Computed values

Task: estimate the r2SCAN with a full core hole result for an O atom (neighbours Ga at 1.94 Å (which has 5 O), In at 2.08 Å (5 O), In at 2.20 Å (6 O), In at 2.24 Å (6 O)) in amorphous InGaZnO4 (cooled at 3 K/ps) (defect-free, quenched sample 4, 1 eV broadening, energy scale calibrated to ZnO's measured peak) (remark: not checked against measurements; a learned potential made the glass).
Answer: peak cross-section of the O K-edge absorption (1st of 2 peaks) 1.07 Mb and peak cross-section of the O K-edge absorption (2nd of 2 peaks) 0.88 Mb

Task: estimate the transition-state theory on optB88-vdW//r2SCAN+rVV10 result for the reaction F* + RuO4 → RuO4F* (bound by one of its O in the place of that F) on amorphous SiO2 with a surface F density of 4.1 nm⁻² (1.45 nm² periodic slab, gas held at 10 Pa) (remark: r2SCAN+rVV10 missed its lab check on sticking probabilities; one patch of a glass that a learned potential made; the product can fall back, so it assumes a further step that takes 1 s; the product is barely a minimum; the saddle may be that of another motion; the slab has a lower form; with estimated vibrations).
Answer: log10 of the net rate per site in s⁻¹, ignoring competing reactions (150 °C) -24.5, log10 of the net rate per site in s⁻¹, ignoring competing reactions (250 °C) -22.2, log10 of the net rate per site in s⁻¹, ignoring competing reactions (350 °C) -20.6 and log10 of the net rate per site in s⁻¹, ignoring competing reactions (450 °C) -19.5